DFT results

Formula  Space group  Case  Theory  Remark  Formation enthalpy [eV/atom]  measured
In7As6Sb  R3m  -  DFT-r2SCAN  -  -0.36  -
AgCuAs2Te2  Pmn2_1  -  PET-OMat-S (machine-learned potential)  -  -0.01  -
Nb4C3N2  C2/m  -  DFT-PBEsol  -  -0.56  -
CdGeSe3  R3m  freestanding sheet, 1 layer thick  rVV10  -  -0.10  -
Cu2MnSn  Cmcm  -  MACE-MPA-0 (machine-learned potential)  -  0.05  -
G-phase Ti6Ni16Ge7  -  -  AM05  doubtful: it includes the strain energy of another functional's geometry  -0.56  -
SnGeBi2Sb2Te8  -  freestanding sheet  PET-MAD-S 1.6 (machine-learned potential)  -  -0.18  -
zinc-blende AlAs  F-43m  -  PBE+D3(BJ)  -  -0.42  formation enthalpy -120 kJ/mol
In3Al2As5  Imm2  -  SevenNet-0 (machine-learned potential)  -  -0.33  -
HfSn2SSe5  Cm  -  PBE+D3(BJ)  -  -0.68  -
CsKTl2O2  P-1  -  WC  doubtful: it includes the strain energy of another functional's geometry  -1.08  -
Ge3Sn3P8  P-6  -  DFT-PBE  -  0.11  -
HfTiBr5Cl3  P1  -  PBE+D3(BJ)  -  -1.64  -
Cs2SnI6 double perovskite  -  -  PET-OMAD-S (machine-learned potential)  -  -1.08  -
PdSeS  P2_13  -  DFT-PBE  -  -0.21  -
Fe2O3  R-3c  -  DFT-PBE  -  -1.19  formation enthalpy -822 kJ/mol (hematite)
RuNiAl2  P4/mmm  -  DFT-PBEsol  -  -0.69  -
2H-WSSe  -  freestanding sheet, 1 layer thick  PET-OMAD-S (machine-learned potential)  doubtful: it includes the strain energy of another functional's geometry  -0.73  -
Pb5SeTe4  C2/m  -  PET-MAD-S 1.6 (machine-learned potential)  -  -0.55  -
Hf3Ti5Si8  Pm  -  TPSS  doubtful: it includes the strain energy of another functional's geometry  -0.84  -
marcasite FeTe2  Pnnm  -  RPBE  doubtful: it includes the strain energy of another functional's geometry  -0.11  formation enthalpy -17.2 kcal/mol (298 K)
SiSn  Pmm2  -  DFT-PBEsol  -  0.15  -
AlSb  -  -  DFT-r2SCAN  doubtful: it includes the strain energy of another functional's geometry  -0.25  formation enthalpy -50.4 kJ/mol (298 K)
NbMoV2S8  Pmmm  -  SevenNet-l3i5 (machine-learned potential)  -  -0.64  -
Mo4SSe4Te3  Pm  -  MACE-MPA-0 (machine-learned potential)  doubtful: it includes the strain energy of another functional's geometry  -0.52  -
TiSi2-type TiGe2  -  -  DFT-r2SCAN  doubtful: it includes the strain energy of another functional's geometry  -0.40  -
V2TaAsS6  Cm  -  PBE+D3(BJ)  -  -0.81  -
K2PdCl4  P4/mmm  -  DFT (LDA)  doubtful: it includes the strain energy of another functional's geometry  -1.55  formation enthalpy -1095 kJ/mol (298.15 K)
Cr5Te5S3  Cm  -  DFT-PBE  doubtful: it includes the strain energy of another functional's geometry  -0.35  -
Si8GeC3  Pm  -  DFT-PBEsol  -  0.35  -
cubic La2O3  Ia-3  -  AM05  doubtful: it includes the strain energy of another functional's geometry  -3.48  La2O3 (A-type hexagonal, P-3m1): formation enthalpy -1790 kJ/mol, or -3.72 eV/atom (298 K)
arsenopyrite-type RuSbS  -  -  MACE-MPA-0 (machine-learned potential)  -  -0.44  -